According to HISS, interstitial H near the interface of HfO2 on Ge(001) (1.2 Å into the Ge from interface 2, the lower (001) face of Ge against HfO2, bonded to 1 O at charge +1, bonded to 1 O at charge -1, Fermi level at the VBM of Ge, against H2 molecules) (remark: one site in one model; includes a wider rearrangement of the stack; the H stays a proton, with its electrons on the stack's own atoms; its depth differs with its charge; not checked against measurements) has a defect formation energy in charge state -1 of 1.38 eV.
At the optB88-vdW//rev-vdW-DF2 level, SiH3SiH2SiH2* on CoSi2(111) (Si-terminated) with 5.4 Co per nm² pre-adsorbed (A = 1.12 nm²) (remark: the same calculation in rev-vdW-DF2 missed its lab check on clean surfaces; an adsorbate has partly split) shows a formation energy relative to SiH4(g) and H2(g) of -3.55 eV.
According to HSE06, a vacant Si site near the boundary between Al2O3 and a Si(001) substrate (upper Si(001)/Al2O3 interface 1, 4.6 Å into the Si, site with 4 Si bonding partners, EF at the VBM of Si, against Si) (remark: one site in one model; a nearby site is lower; a lower state of another sort isn't counted; not converged with the cell's size; not checked against measurements) has a defect formation energy in charge state +1 of 3.39 eV.
According to r²SCAN, interstitial In near the a-SiO2/a-InGaZnO4 interface (model 2) (5.1 Å into the amorphous InGaZnO4 from interface 1, bonded to 5 O at charge +3, Fermi level at the VBM of amorphous InGaZnO4, against tetragonal In) (remark: one site in one model; includes a wider rearrangement of the stack; the defect moves or rebonds away from this site; not converged with the cell's size; an unsure charge correction; not checked against measurements) has a defect formation energy in charge state +3 of -4.80 eV.
At the optB88-vdW//rev-vdW-DF2 level, atomic Si adsorbed on Si-terminated Mo3Si(110) precovered with 11.8 O per nm² (A = 1.35 nm²) (remark: the same calculation in rev-vdW-DF2 missed its lab check on clean surfaces; the surface itself rearranges; the layer rearranges into a higher form than its reference, and a lower one may exist; the layer has a lower arrangement that the search missed) shows a formation energy relative to SiH4(g) and H2(g) of 0.19 eV and an adsorption energy difference from the bare surface (positive if weaker) of 0.58 eV.
According to HISS, F interstitial in amorphous In-Ga-Zn-O (In:Ga:Zn = 2:1:3) (site where it relaxes to a fluoride ion in the -1 charge state, d(F–Zn) = 2.09 Å, d(F–In) = 2.27, 2.37 Å, EF = EC, μ_F = ½E(F2)) (remark: a learned potential made the glass; not checked against measurements; one site in one model) has a formation energy in charge state -1 of -3.81 eV.
According to r²SCAN, substitutional Hf on an In site near the amorphous HfO2/amorphous In3GaZn2O8 interface (0.8 Å into the amorphous In3GaZn2O8 from interface 2, at a site bonded to 6 O, Fermi level at the VBM of amorphous In3GaZn2O8, against hcp Hf and tetragonal In) (remark: one site in one model; not checked against measurements) has a defect formation energy in charge state +1 of -6.99 eV.
According to rev-vdW-DF2, CH2OH adsorbed on the Si-terminated HfSi(210) surface (b < c < a) (remark: this method missed its lab check) has a formation energy w.r.t. CH4(g) + H2O(g) + H2(g) of 0.96 eV.
At the rev-vdW-DF2 level, atomic H on mixed-terminated (Ni/Si) NiSi(111) precovered with 5.2 CH3 species per nm² (A = 1.16 nm²) (remark: this method missed its lab check on clean surfaces) shows a ΔEf (vs. H2(g)) of 0.05 eV and an adsorption energy difference from the bare surface (positive if weaker) of 0.66 eV.
According to RPBE//rev-vdW-DF2, SiH2I adsorbate on RhSi(011) in the MnP structure type (axis setting b < a < c), Si-terminated and precovered with 20.2 Rh atoms per nm² (A = 1.58 nm²) (remark: the same calculation in rev-vdW-DF2 missed its lab check on clean surfaces; an adsorbed state may be short-lived) has a formation energy w.r.t. SiH4(g) + HI(g) + H2(g) of -2.97 eV and an adsorption energy difference from the bare surface (positive if weaker) of -1.51 eV.
According to r2SCAN+rVV10//rev-vdW-DF2, OOH adsorbed on Ru(0001) precovered with 1.9 chd per nm² (1.59 nm² cell, chd: 1,3-cyclohexadiene) (remark: the same calculation in rev-vdW-DF2 missed its lab check on clean surfaces; an adsorbed state may be short-lived) has a formation energy relative to H2O(g) and H2(g) of 3.07 eV.
At the HISS level, Zr on Al's site near the interface of amorphous ZrO2 on amorphous Al2O3 (2.0 Å into the amorphous Al2O3 from interface 1, at a site bonded to 5 O, Fermi level at the VBM of amorphous ZrO2, against hcp Zr and fcc Al) (remark: one site in one model; a hybrid's energy for a metal is a doubtful reference; not checked against measurements) shows a defect formation energy in charge state +1 of -4.91 eV.
At the HISS level, P_In near the interface of Al2O3 on InP(001) with In termination (8.6 Å into the InP from interface 2, the lower cation-terminated (001) face of InP against Al2O3, at a site bonded to 4 P, Fermi level at the VBM of InP, against black P and tetragonal In) (remark: one site in one model; a hybrid's energy for a metal is a doubtful reference; not checked against measurements) shows a defect formation energy in charge state +1 of 1.99 eV, a defect formation energy in charge state 0 of 3.22 eV and a defect formation energy in charge state -1 of 5.16 eV.
According to HISS, a single F-for-O substitution in an amorphous oxide with cation composition In:Ga:Zn = 5:1:6 (Fermi level at the conduction band edge, reference states ½F2 and ½O2, oxygen site with original nearest neighbors Ga (1.87 Å) and Zn (2.02, 2.10, 2.14 Å)) (remark: a learned potential made the glass; not checked against measurements; one site in one model; may include the glass's own relaxation; includes a lasting rearrangement of the glass) has a formation energy in charge state +1 of -1.35 eV.
At the HISS level, an As vacancy near the Al2O3/Ga-terminated GaAs(001) interface (4.7 Å into the GaAs from interface 1, the upper cation-terminated (001) face of GaAs against Al2O3, at a site bonded to 4 Ga, Fermi level at the VBM of GaAs, against grey As) (remark: one site in one model; the defect moves or rebonds away from this site; not checked against measurements) shows a defect formation energy in charge state -2 of 6.51 eV and a defect formation energy in charge state -3 of 7.24 eV.
According to HSE06, an interstitial N2 in amorphous InGaZnO_x (In:Ga:Zn = 2:1:2) (void-adjacent site where it sits as molecular N2 in charge state 0, neither N bonded to a metal, EF at the CBM, relative to N2 gas) (remark: a learned potential made the glass; not checked against measurements; without dispersion; one site in one model; includes a lasting rearrangement of the glass) has a formation energy in charge state 0 of 1.74 eV.
According to RPBE//rev-vdW-DF2, Al(EtCp)(CH3) adsorbed on Al/Ru-terminated RuAl(110) (remark: the same calculation in rev-vdW-DF2 missed its lab check; an adsorbate's ring lies on the surface, and has nearly left its metal; some starts fell apart, so it may be short-lived) has a formation energy relative to Al(s), CH4(g) and H2(g) of 7.63 eV.
According to HISS, a near-interface V_Ga for SiO2 on polar-face GaN (0.6 Å into the GaN from interface 1, the Ga face, (0001), of GaN against SiO2, at a site bonded to 3 N + 1 O, Fermi level at the VBM of GaN, against α-Ga) (remark: one site in one model; includes a wider rearrangement of the stack; the carrier is trapped on other atoms nearby; a hybrid's energy for a metal is a doubtful reference; not checked against measurements) has a defect formation energy in charge state +2 of 1.80 eV and a defect formation energy in charge state 0 of 6.43 eV.
According to RPBE//rev-vdW-DF2, adsorbed Al(CH3)Br on the Al-terminated ZrAl3(110) slab in the D0₂₃ structure (remark: the same calculation in rev-vdW-DF2 missed its lab check) has a formation energy referenced to solid Al and gas-phase HBr, CH4 and H2 of -1.13 eV.
According to RPBE//rev-vdW-DF2, AlH(CH3)(ads) on (Al,Ni)-terminated NiAl(110) with CH2CHCH2(ads) already present at 3.2 nm⁻² (A = 0.94 nm²) (remark: the same calculation in rev-vdW-DF2 missed its lab check on clean surfaces) has a formation energy relative to Al(s) and CH4(g) of 0.02 eV and an adsorption energy difference from the bare surface (positive if weaker) of 0.13 eV.
According to rev-vdW-DF2, CH2CHCH(CH2)O on the (100) surface of rhodium (remark: this method missed its lab check) has a formation energy w.r.t. CH4(g) + H2O(g) + H2(g) of 3.06 eV.
According to optB88-vdW//rev-vdW-DF2, NH2(ads) on (Al,Co)-terminated CoAl(110) with AlCl(ads) already present at 6.6 nm⁻² (A = 0.91 nm²) (remark: the same calculation in rev-vdW-DF2 missed its lab check on clean surfaces) has a formation energy relative to NH3(g) and H2(g) of -0.46 eV and an adsorption energy difference from the bare surface (positive if weaker) of 0.20 eV.
According to HISS, Ga_Si near the Si3N4/Al0.25Ga0.75N polar-face interfaces (5.6 Å into the amorphous Si3N4 from interface 1, the metal face, (0001), of Al0.25Ga0.75N against Si3N4, at a site bonded to 4 N, Fermi level at the VBM of Al0.25Ga0.75N, against α-Ga and Si) (remark: one site in one model; includes a wider rearrangement of the stack; a hybrid's energy for a metal is a doubtful reference; not checked against measurements) has a defect formation energy in charge state +1 of 0.20 eV.
According to HISS, O interstitial near the o-Hf0.5Zr0.5O2(100)/a-Al2O3 interface (4.4 Å into the amorphous Al2O3 from interface 1, bonded to 3 Al at charge 0, bonded to 3 Al at charge -2, Fermi level at the VBM of orthorhombic Hf0.5Zr0.5O2, against O2 molecules) (remark: one site in one model; not converged with the cell's size; its depth differs with its charge; not checked against measurements) has a defect formation energy in charge state -2 of 6.94 eV.
At the r²SCAN level, V_O defect in the interface region of a-La2O3 on a-SiO2 (5.8 Å from interface 2 in a-SiO2, coordinated by 2 Si, EF at the a-La2O3 VBM, chemical potential referenced to O2 molecules) (remark: one site in one model; not checked against measurements) shows a defect formation energy in charge state +1 of 5.23 eV and a defect formation energy in charge state 0 of 5.96 eV.
At the r²SCAN level, an O vacancy near the interface of SiO2 on Ge(001) (2.8 Å into the amorphous SiO2 from interface 2, at a site bonded to 2 Si, Fermi level at the VBM of Ge, against O2 molecules) (remark: one site in one model; not checked against measurements) shows a defect formation energy in charge state +1 of 7.53 eV and a defect formation energy in charge state 0 of 5.60 eV.
At the HSE06 level, interstitial H in amorphous In-Y-O with an In/Y atomic ratio of 5/1 (mean over 4 sites with 2 In around the hydroxyl's O, Fermi level at the conduction band minimum, against ½H2) (remark: a learned potential made the glass; not checked against measurements) shows a formation energy in charge state +1 of -0.74 eV.
At the optB88-vdW//rev-vdW-DF2 level, CH3O* on I-precovered Mo(321), 6.3 I nm⁻² (A = 1.11 nm²) (remark: the same calculation in rev-vdW-DF2 missed its lab check on clean surfaces) shows a formation energy w.r.t. CH4(g) + H2O(g) + H2(g) of -0.27 eV and an adsorption energy difference from the bare surface (positive if weaker) of 0.65 eV.
At the r2SCAN+rVV10//rev-vdW-DF2 level, ZrF2* on Si-terminated ZrSi2(021) (c < a < b) (remark: the same calculation in rev-vdW-DF2 missed its lab check) shows a formation energy relative to Zr(s), HF(g) and H2(g) of -4.85 eV.
At the rev-vdW-DF2 level, atomic Ir adsorbed on Al/Ir-terminated IrAl(110) precovered with 4.9 AlCl per nm² (A = 1.02 nm²) (remark: this method missed its lab check on clean surfaces; the layer rearranges into a higher form than its reference, and a lower one may exist) shows a ΔE_form vs. Ir(s) of -0.19 eV and an adsorption energy difference from the bare surface (positive if weaker) of -1.90 eV.
At the rev-vdW-DF2 level, Ni(EtCp) adsorbed on Al-terminated Ni2Al3(10-11) (remark: this method missed its lab check) shows a formation energy relative to Ni(s), CH4(g) and H2(g) of 4.51 eV.
According to optB88-vdW//rev-vdW-DF2, SiH3SiH2 adsorbed on Co/Si-terminated CoSi(100) precovered with 1.3 iPr-amd per nm² (1.56 nm² cell, iPr-amd: N,N'-diisopropylacetamidinate) (remark: the same calculation in rev-vdW-DF2 missed its lab check on clean surfaces) has a formation energy relative to SiH4(g) and H2(g) of -2.26 eV.